First-principles data

Formula & Symmetry & System & Method & Remark & Result \\
\hline
monoclinic PtGeSeS$_2$ & C2/m & (100) face, S termination above PtS & r2SCAN+rVV10 & - & perpendicular relaxation of the outermost sulfur atoms away from the slab's central plane 0.02 Å \\
trigonal Na$_{14}$Mg$_2$Te$_9$ & P$\bar{3}$ & Na$_{\mathrm{Mg}}$ defect & r2SCAN+rVV10 with HSE06 band edges & further charges may be stable & acceptor ionization energy (0/-) 0.99 eV; (0/-) charge transition level below the CBM 2.04 eV \\
H-phase Ti$_2$AlN & - & neutral V$_{\mathrm{Al}}$ defect, aluminum chemical potential at its upper limit & r²SCAN & - & formation enthalpy 3.27 eV \\
Ga2TeSe4 & I4/m & (100) surface, ending in 2 Se over Ga2Te, from the bulk band edges & r2SCAN+rVV10 & - & valence band maximum below the vacuum level 6.13 eV \\